DFT results

When AsH3 adsorbed on OH-terminated amorphous HfO2 (6.7 OH nm⁻²) (coverage 0.84 × 10¹⁴ cm⁻², molecular state) is calculated with r2SCAN+rVV10 (remark: not checked against measurements; one small patch, and a learned potential made the glass), the binding energy to the surface (negative if bound) is -0.53 eV.

We ran r2SCAN+rVV10 on CH3F adsorbed on H-terminated Si(111), with one H on each top Si atom (coverage 0.87 × 10¹⁴ cm⁻², molecular state) (remark: not checked against measurements) and found that its binding energy to the surface (negative if bound) is -0.15 eV.